| Formula | Symmetry | Case | Theory | Remark | Result |
|---|---|---|---|---|---|
| LiBaAs | P-6m2 | Y substituting for Ba, 1 in 8 | TASK | - | total spin magnetic moment of the cell 1 μB; maximum atom-resolved spin moment 0.031 μB |
| wakefieldite (VYO₄) | - | Pb substituting for vanadium, 1 in 6 | mTASK | doubtful | total spin magnetic moment of the cell 1 μB; maximum atom-resolved spin moment 0.167 μB |
| triclinic AgCN₄H₄ | P1̄, #2 | neutral N-on-Ag antisite, 40-atom cell | rVV10 | - | total spin magnetic moment of the cell 2 μB |
| rhombohedral TiZrPb₂O₆ | R3m, #160 | Sb substituting for Pb (site 2 of 2), 1 in 8 | WC | doubtful | total spin magnetic moment of the cell 0.004 μB; maximum atom-resolved spin moment 0.002 μB |
| ReMoTaSe₆ | - | Br substituting for Se (next to 1 Mo and 2 Re) in a sheet, 1 in 18 | r2SCAN+D3(BJ) | - | total spin magnetic moment of the cell 1 μB; maximum atom-resolved spin moment 0.385 μB |
| MgCrGaS4 | Imma | neutral Mg vacancy, 28-atom cell | DFT-LDA | - | total spin magnetic moment of the cell 10 μB; maximum atom-resolved spin moment 2.995 μB |
| hexagonal NaRb₂P | P6₃/mmc, #194 | neutral missing P atom, 32-atom cell | DFT-LDA | doubtful: the moment doesn't fit the electron count, so bands are partly filled on this k-mesh | total spin magnetic moment of the cell 0.874 μB; maximum atom-resolved spin moment 0.053 μB |
| 2H β-GaSe | - | Ta substituting for Se, 1 in 16 | rVV10 | doubtful: the cell isn't fully relaxed | total spin magnetic moment of the cell 1 μB; maximum atom-resolved spin moment 0.538 μB |
| monoclinic KP₂BiS₆ | P2₁, #4 | Br substituting for S (site 2 of 6), 1 in 24 | r2SCAN+rVV10 | - | total spin magnetic moment of the cell 1 μB; maximum atom-resolved spin moment 0.207 μB |
| tetragonal BiCu₂YO₂Se₂ | P4mm, #99 | Ti substituting for Y, 1 in 4 | DFT (PBEsol) | doubtful: the moment doesn't fit the electron count, so bands are partly filled on this k-mesh | total spin magnetic moment of the cell 0.852 μB; maximum atom-resolved spin moment 0.549 μB |
| MgTe | R3m | Cl substituting for Te (site 3 of 3), 1 in 12 | RS-DDH | doubtful | total spin magnetic moment of the cell 0.500 μB; maximum atom-resolved spin moment 0.017 μB |
| rhombohedral SnAl₂CdO₆ | R3, #146 | neutral missing Al atom (site 1 of 2), 40-atom cell | DFT (PBEsol) | - | total spin magnetic moment of the cell 3 μB; maximum atom-resolved spin moment 0.342 μB |
| rhombohedral ordered AlP₀.₂Sb₀.₈ | R3m, #160 | Pb substituting for Al (site 1 of 5), 1 in 20 | DD-r2SCANH | doubtful | total spin magnetic moment of the cell 0.500 μB; maximum atom-resolved spin moment 0.062 μB |
| In2AlP3 | P3m1 | Mg substituting for In (site 3 of 4), 1 in 16 | r2SCAN meta-GGA | doubtful: the moment doesn't fit the electron count, so bands are partly filled on this k-mesh | total spin magnetic moment of the cell 0.556 μB; maximum atom-resolved spin moment 0.062 μB |
| orthorhombic perovskite ZnGeO₃ | - | Ga substituting for Ge, 1 in 8 | r2SCAN meta-GGA | - | total spin magnetic moment of the cell 0.961 μB; maximum atom-resolved spin moment 0.059 μB |
| monoclinic HfGeO₄ | C2/c, #15 | Na substituting for Ge, 1 in 4 | MVS | - | total spin magnetic moment of the cell 2.991 μB; maximum atom-resolved spin moment 0.524 μB |
| monoclinic Tl₃Cs₂Br₅ | C2/m, #12 | Zn substituting for Tl (6-fold site), 1 in 9 | DFT (PBEsol) | - | total spin magnetic moment of the cell 1 μB; maximum atom-resolved spin moment 0.124 μB |
| rhombohedral Zn₆MgO₇ | R3m, #160 | neutral missing Zn atom (site 3 of 6), 42-atom cell | PBE0 | - | total spin magnetic moment of the cell 2 μB; maximum atom-resolved spin moment 0.595 μB |
| tetragonal YSeF | P4/nmm, #129 | neutral missing Se atom, 24-atom cell | DFT-LDA | doubtful | total spin magnetic moment of the cell 0.222 μB; maximum atom-resolved spin moment 0.052 μB |
| wadsleyite (Mg2SiO4) | Imma | Ni substituting for Mg (site 2 of 3), 1 in 16 | r2SCAN+rVV10 | - | total spin magnetic moment of the cell 2 μB; maximum atom-resolved spin moment 1.674 μB |
| triclinic Zr₂CuNaF₁₁ | P1̄, #2 | neutral missing F atom (site 1 of 6), 30-atom cell | r2SCAN+rVV10 | doubtful | total spin magnetic moment of the cell 0.386 μB; maximum atom-resolved spin moment 0.597 μB |
| Ba2ScTiO6 | Fm-3m | neutral Ba vacancy, 30-atom cell | HSE12 | - | total spin magnetic moment of the cell 5 μB; maximum atom-resolved spin moment 0.587 μB |
| monoclinic PbMgSSe | P2/m, #10 | neutral Pb-on-S antisite, 32-atom cell | r2SCAN meta-GGA | - | total spin magnetic moment of the cell 2 μB; maximum atom-resolved spin moment 0.551 μB |
| rhombohedral NiRuTa₂Si₂ | R3m, #160 | neutral Si-on-Ni antisite, 24-atom cell | r2SCAN meta-GGA | - | total spin magnetic moment of the cell 0.000 μB; maximum atom-resolved spin moment 0.000 μB |